First-principles data

| Formula | Symmetry | System | Theory | Remark | Calculated band gap Eg [eV] |
|---|---|---|---|---|---|
| cobalt aluminum silicide (Co₂Al₂Si) | P3̄m1 | +1% uniaxial deformation along [0001] | PBEsol+DMFT | - | 0.00 |
| barium strontium calcium selenide (BaSr₂CaSe₄) | Cmmm | - | PBEsol0+SOC | - | 3.26 |
| Mn-Co-Pd compound MnCo₄Pd | P2/m | - | r2SCAN+rVV10 | - | 0.00 |
| ScInAl2N4 | P-4m2 | - | DD-r2SCANH | - | 3.51 |
| In2GaAsSb2 | P-4m2 | - | HSE06 | - | 0.25 |
| Cs4AgI3 | Cmmm | - | WC | - | 2.29 |
| Sr2SnPbBr8 | C2/m | - | rVV10 | - | 2.58 |
| rubidium lithium mercury telluride (RbLiHgTe) | F4̄3m | - | DD-RSH-CAM | - | 1.99 |
| GeIn₄S₃ | I4/mmm | +2% uniaxial deformation along [100] | r2SCAN-L | - | 0.00 |
| Hf₂OSi | P6₃/mmc | - | SG4 | - | 0.00 |
| antifluorite K₂S | - | - | LDA (VWN) | - | 2.11 |
| AlGaNP | Pmc2₁ | - | SCAN+rVV10 | - | 0.51 |
| strontium bismuth oxide (Sr₄Bi₂O) | I4mm | - | LDA | - | 0.85 |
| Cu-Co compound Cu₇Co | Fm3̄m | - | r2SCAN | not the ground state | 0.00 |
| tin silicide (SnSi₇) | R3 | biaxial ε∥ = +4.5%, (0001) plane | HSE06 | - | 0.00 |
| Ge11Si5 | P3m1 | - | PBEsol | doubtful: the gap is so narrow that the bands may be crossed or inverted | 0.05 |